Relaxed structures from a DFT study of these cases:
- the reaction In* + NMe3(g) → In(NMe3)* at a top In atom (originally bonded to 6 F) on InF3(01-12)
- the reaction In(NMe3)* + 3 F* → In vacancy + InF3(NMe3)(g) at a top In atom (originally bonded to 6 F) on InF3(01-12)
- the reaction In* + 3 F* → In vacancy + InF3(g) at a top In atom (originally bonded to 6 F) on InF3(01-12)
- the reaction In* + 3 F* + NMe3(g) → In vacancy + InF3(NMe3)(g) at a top In atom (originally bonded to 6 F) on InF3(01-12)
- the vacancy left by removing a top In atom (originally bonded to 6 F) and 3 F on InF3(01-12)
- the etch reaction InF3(s) + NMe3(g) → InF3(NMe3)(g) of bulk InF3 (R-3c)
- a top In atom (originally bonded to 6 F) carrying 1 NMe3 on InF3(01-12)

They can include metastable forms and reference structures, such as a clean host or a free molecule. Learned potentials proposed many of the starting structures, and made any amorphous part.

A slab (C3F72H9In24N), relaxed in r2SCAN+rVV10 with the first 24 atoms held:
109
Lattice="11.4597 0 0 5.7299 10.2496 0 0 0 30" pbc="T T F"
F 4.925 1.24 6.003
F 10.655 1.24 6.003
F 7.801 6.435 6
F 13.531 6.436 6
F 10.554 8.828 6.565
F 16.284 8.828 6.565
F 7.689 9.105 6.56
F 13.419 9.105 6.56
F 5.389 3.709 6.727
F 11.118 3.709 6.727
F 2.524 3.971 6.723
F 8.254 3.971 6.723
In 0.406 0.037 7.272
In 6.136 0.037 7.272
F 1.966 1.437 7.312
F 7.696 1.437 7.312
In 3.796 2.465 7.317
In 9.526 2.465 7.317
In 6.662 5.218 7.319
In 12.392 5.218 7.319
F 4.825 6.239 7.313
F 10.555 6.239 7.314
In 9 7.645 7.278
In 14.73 7.645 7.277
F 4.72 0.989 8.48
F 10.488 1.029 8.496
F 7.558 6.721 8.462
F 13.278 6.725 8.459
F 9.626 8.359 9.136
F 15.355 8.378 9.122
F 12.48 9.569 9.124
F 3.721 3.348 9.192
F 9.439 3.365 9.181
F 6.603 4.32 9.191
F 12.36 4.284 9.176
F 6.762 9.605 9.151
F 5.845 6.787 10.527
F 11.59 6.758 10.54
F 2.989 0.878 10.588
F 8.728 0.865 10.574
F 8.771 5.933 10.643
F 14.525 5.906 10.584
F 5.976 1.765 10.663
F 11.683 1.742 10.798
In 4.108 2.546 11.081
In 9.806 2.565 11.069
In 6.924 5.117 11.104
In 12.688 5.081 11.08
In 9.817 7.647 11.101
In 15.511 7.65 11.086
In 12.663 10.234 11.099
In 6.957 10.219 11.158
F 10.815 4.311 11.532
F 13.653 8.46 11.48
F 8.035 3.465 11.645
F 5.089 4.29 11.588
F 8.003 8.496 11.609
F 16.608 9.33 11.593
F 10.852 9.373 11.599
F 2.339 3.435 11.684
F 4.324 1.743 13
F 9.847 1.868 13.033
F 13.045 5.831 12.991
F 7.179 5.91 13.024
F 4.385 6.815 12.981
F 10.13 6.956 13.04
F 7.111 0.661 13.064
F 1.497 0.509 13.163
F 11.996 3.406 13.651
F 6.373 3.455 13.737
F 14.91 9.203 13.701
F 9.138 9.174 14.431
F 12.16 8.526 14.6
F 3.497 3.978 14.692
In 4.923 2.448 14.848
In 13.06 4.791 14.795
In 10.468 2.641 14.85
F 9.017 4.085 14.94
In 7.142 5.026 14.899
In 15.725 7.665 14.861
F 6.115 8.629 14.888
In 13.458 10.118 14.888
In 10.302 7.55 15.019
In 7.518 10.189 15.159
F 11.337 5.799 15.313
F 11.458 0.952 15.393
F 14.176 6.397 15.501
F 8.407 6.566 15.475
F 6.045 0.881 15.617
F 3.191 1.493 15.555
F 8.836 1.486 15.58
F 5.525 6.175 15.572
F 11.991 3.481 16.14
F 6.072 3.671 16.179
F 14.694 8.955 16.195
F 10.374 8.191 16.886
H 6.541 7.968 17.229
H 8.309 7.939 17.447
N 7.454 9.867 17.427
H 16.812 10.109 17.554
C 7.383 8.42 17.749
H 9.55 9.972 17.673
H 12.023 1.348 17.785
H 2.946 1.261 17.935
C 0.525 0.281 17.993
C 2.928 0.186 18.087
H 7.249 8.308 18.829
H 0.517 0.117 19.075
H 8.6 10.219 19.159

A slab (C3F72H9In24N), relaxed in r2SCAN+rVV10 with the first 24 atoms held:
109
Lattice="11.4597 0 0 5.7299 10.2496 0 0 0 30" pbc="T T F"
F 4.925 1.24 6.003
F 10.655 1.24 6.003
F 7.801 6.435 6
F 13.531 6.436 6
F 10.554 8.828 6.565
F 16.284 8.828 6.565
F 7.689 9.105 6.56
F 13.419 9.105 6.56
F 5.389 3.709 6.727
F 11.118 3.709 6.727
F 2.524 3.971 6.723
F 8.254 3.971 6.723
In 0.406 0.037 7.272
In 6.136 0.037 7.272
F 1.966 1.437 7.312
F 7.696 1.437 7.312
In 3.796 2.465 7.317
In 9.526 2.465 7.317
In 6.662 5.218 7.319
In 12.392 5.218 7.319
F 4.825 6.239 7.313
F 10.555 6.239 7.314
In 9 7.645 7.278
In 14.73 7.645 7.277
F 4.722 0.988 8.48
F 10.474 1.023 8.493
F 7.555 6.726 8.462
F 13.291 6.718 8.461
F 9.656 8.372 9.112
F 15.354 8.38 9.121
F 12.471 9.553 9.122
F 3.71 3.324 9.207
F 9.423 3.345 9.19
F 6.61 4.297 9.181
F 12.367 4.289 9.181
F 6.759 9.647 9.164
F 5.82 6.733 10.504
F 11.587 6.742 10.494
F 8.715 0.84 10.584
F 8.786 5.877 10.592
F 14.513 5.888 10.606
F 3.014 0.844 10.654
F 5.947 1.733 10.691
F 11.684 1.723 10.805
In 4.09 2.545 11.108
In 9.803 2.532 11.07
In 6.937 5.093 11.092
In 12.669 5.079 11.1
In 9.8 7.613 11.053
In 15.51 7.633 11.072
In 12.647 10.206 11.095
In 6.961 10.204 11.208
F 7.935 8.395 11.427
F 10.804 4.287 11.51
F 13.649 8.439 11.48
F 5.098 4.279 11.59
F 10.862 9.302 11.639
F 16.601 9.305 11.6
F 2.324 3.44 11.709
F 8.035 3.436 11.663
F 10.208 6.795 12.939
F 7.122 0.672 13.046
F 9.891 1.839 13.045
F 7.244 5.9 13.007
F 13.028 5.896 13.006
F 4.4 6.821 12.979
F 4.3 1.793 13.056
F 1.452 0.482 13.203
F 6.339 3.48 13.749
F 11.963 3.556 13.667
F 14.891 9.202 13.688
F 8.885 8.982 13.838
F 12.034 8.674 14.655
In 10.177 7.674 14.804
In 15.746 7.689 14.848
In 4.895 2.516 14.902
In 10.549 2.601 14.852
F 3.349 3.939 14.851
F 9.034 4.022 14.929
In 12.97 4.935 14.85
In 7.189 5.015 14.883
In 13.478 10.168 14.872
F 6.077 8.717 14.979
In 7.714 10.045 15.219
F 11.857 1.165 15.446
F 5.571 6.197 15.509
F 11.379 6.157 15.478
F 14.208 6.443 15.526
F 8.456 6.552 15.475
F 6.167 1.026 15.636
F 3.329 1.367 15.644
F 9.02 1.392 15.628
F 6.081 3.736 16.201
F 11.84 3.716 16.175
F 14.645 8.948 16.178
F 9.529 8.971 16.242
H 6.486 7.827 17.304
H 16.554 9.884 17.255
N 7.199 9.802 17.515
H 8.211 7.957 17.677
H 11.58 1.158 17.754
C 0.135 0.079 17.881
C 7.23 8.369 17.885
H 2.441 1.339 18.058
H 9.198 10.141 18.094
C 2.479 0.282 18.314
H 5.666 10.086 18.931
H 7 8.267 18.952
H 2.255 0.159 19.38

A slab (C3F72H9In24N), relaxed in r2SCAN+rVV10 with the first 24 atoms held:
109
Lattice="11.4597 0 0 5.7299 10.2496 0 0 0 30" pbc="T T F"
F 4.925 1.24 6.003
F 10.655 1.24 6.003
F 7.801 6.435 6
F 13.531 6.436 6
F 10.554 8.828 6.565
F 16.284 8.828 6.565
F 7.689 9.105 6.56
F 13.419 9.105 6.56
F 5.389 3.709 6.727
F 11.118 3.709 6.727
F 2.524 3.971 6.723
F 8.254 3.971 6.723
In 0.406 0.037 7.272
In 6.136 0.037 7.272
F 1.966 1.437 7.312
F 7.696 1.437 7.312
In 3.796 2.465 7.317
In 9.526 2.465 7.317
In 6.662 5.218 7.319
In 12.392 5.218 7.319
F 4.825 6.239 7.313
F 10.555 6.239 7.314
In 9 7.645 7.278
In 14.73 7.645 7.277
F 4.719 0.986 8.479
F 10.484 1.024 8.493
F 7.56 6.722 8.462
F 13.272 6.727 8.459
F 9.628 8.366 9.13
F 15.36 8.374 9.121
F 6.762 9.597 9.145
F 12.49 9.573 9.121
F 3.727 3.342 9.194
F 9.453 3.364 9.187
F 6.61 4.332 9.199
F 12.349 4.277 9.172
F 5.857 6.793 10.541
F 2.991 0.873 10.587
F 8.738 0.871 10.587
F 14.539 5.903 10.561
F 11.583 6.747 10.555
F 5.986 1.766 10.66
F 8.776 5.93 10.652
F 11.682 1.743 10.791
In 4.118 2.536 11.084
In 9.812 2.575 11.083
In 6.927 5.12 11.123
In 12.703 5.076 11.064
In 15.515 7.647 11.086
In 9.811 7.658 11.093
In 6.951 10.221 11.146
In 12.673 10.234 11.099
F 13.651 8.45 11.467
F 5.093 4.283 11.592
F 10.848 4.296 11.59
F 7.994 8.504 11.604
F 16.604 9.335 11.589
F 10.851 9.386 11.578
F 2.344 3.421 11.663
F 8.039 3.468 11.658
F 4.318 1.735 13.01
F 9.857 1.881 13.047
F 13.096 5.786 12.972
F 4.388 6.795 12.973
F 10.036 7.024 13.047
F 7.106 0.669 13.061
F 7.18 5.901 13.054
F 1.519 0.503 13.157
F 12.089 3.248 13.69
F 14.897 9.184 13.685
F 6.361 3.458 13.76
F 12.14 8.514 14.518
F 3.521 3.96 14.716
F 9.173 9.152 14.666
In 13.074 4.737 14.774
In 15.711 7.649 14.849
F 6.102 8.63 14.78
In 4.929 2.421 14.866
In 10.464 2.65 14.872
In 7.127 5.028 14.935
In 13.44 10.09 14.876
F 8.972 4.048 14.99
F 11.226 5.61 15.003
In 10.336 7.469 15.049
In 7.477 10.197 15.141
F 11.425 0.955 15.497
F 14.143 6.378 15.472
F 6.037 0.847 15.634
F 3.203 1.463 15.6
F 8.826 1.456 15.558
F 5.518 6.193 15.607
F 8.392 6.562 15.562
F 11.977 3.505 16.17
F 6.055 3.663 16.202
F 14.666 8.921 16.179
F 10.824 7.761 16.929
H 6.28 8.087 17.28
H 8.627 8.202 17.441
H 16.735 9.561 17.371
N 7.364 9.891 17.385
H 9.468 9.753 17.546
H 12.102 1.48 17.719
C 6.18 9.073 17.732
H 2.406 1.55 17.835
C 8.583 9.203 17.858
C 1.527 0.954 18.063
H 6.126 8.963 18.82
H 8.565 9.133 18.951
H 1.466 0.789 19.143

A slab (C3F72H9In24N), relaxed in r2SCAN+rVV10 with the first 24 atoms held:
109
Lattice="11.4597 0 0 5.7299 10.2496 0 0 0 30" pbc="T T F"
F 4.925 1.24 6.003
F 10.655 1.24 6.003
F 7.801 6.435 6
F 13.531 6.436 6
F 10.554 8.828 6.565
F 16.284 8.828 6.565
F 7.689 9.105 6.56
F 13.419 9.105 6.56
F 5.389 3.709 6.727
F 11.118 3.709 6.727
F 2.524 3.971 6.723
F 8.254 3.971 6.723
In 0.406 0.037 7.272
In 6.136 0.037 7.272
F 1.966 1.437 7.312
F 7.696 1.437 7.312
In 3.796 2.465 7.317
In 9.526 2.465 7.317
In 6.662 5.218 7.319
In 12.392 5.218 7.319
F 4.825 6.239 7.313
F 10.555 6.239 7.314
In 9 7.645 7.278
In 14.73 7.645 7.277
F 4.72 0.986 8.479
F 10.47 1.021 8.492
F 7.555 6.727 8.462
F 13.294 6.715 8.462
F 9.662 8.371 9.109
F 15.354 8.377 9.123
F 12.471 9.549 9.12
F 3.711 3.325 9.206
F 9.424 3.34 9.193
F 6.611 4.3 9.184
F 12.366 4.284 9.179
F 6.758 9.653 9.165
F 5.82 6.728 10.511
F 11.585 6.737 10.488
F 8.718 0.834 10.589
F 8.788 5.87 10.592
F 14.514 5.887 10.606
F 3.017 0.84 10.659
F 5.949 1.731 10.683
F 11.684 1.72 10.808
In 9.799 7.608 11.049
In 4.093 2.544 11.105
In 9.804 2.529 11.074
In 6.94 5.09 11.098
In 12.67 5.077 11.095
In 15.511 7.632 11.075
In 12.645 10.202 11.091
In 6.963 10.204 11.214
F 7.928 8.388 11.398
F 10.809 4.279 11.519
F 13.648 8.437 11.48
F 5.101 4.275 11.595
F 10.863 9.294 11.642
F 16.605 9.302 11.604
F 2.326 3.439 11.707
F 8.036 3.432 11.668
F 10.214 6.772 12.926
F 7.125 0.684 13.035
F 4.314 1.785 13.048
F 7.256 5.897 13.016
F 13.019 5.891 13.002
F 4.391 6.81 12.98
F 9.898 1.838 13.053
F 1.457 0.508 13.209
F 11.975 3.533 13.678
F 14.897 9.207 13.681
F 6.344 3.486 13.756
F 8.843 8.922 13.794
F 12.031 8.67 14.608
F 3.358 3.947 14.833
In 12.973 4.933 14.846
In 10.178 7.67 14.78
In 15.75 7.692 14.843
In 4.891 2.516 14.895
In 10.56 2.585 14.865
In 7.194 5.019 14.896
F 6.095 8.704 14.868
In 13.469 10.164 14.856
F 9.039 4.012 14.951
In 7.722 10.019 15.198
F 11.843 1.134 15.512
F 5.591 6.221 15.534
F 11.382 6.161 15.473
F 14.219 6.432 15.521
F 8.466 6.558 15.5
F 6.162 1.025 15.625
F 3.3 1.382 15.611
F 9.026 1.374 15.628
F 6.072 3.739 16.203
F 11.849 3.713 16.179
F 14.602 8.93 16.16
F 9.566 9.05 16.159
H 16.604 10.209 17.105
H 5.499 8.488 17.368
N 7.179 9.74 17.5
H 1.276 1.589 17.674
H 7.726 7.707 17.663
C 5.73 9.504 17.682
H 2.883 0.932 18.041
C 1.813 0.77 18.149
C 7.88 8.64 18.203
H 8.942 8.848 18.252
H 5.479 9.596 18.745
H 1.555 0.727 19.213
H 7.47 8.551 19.215
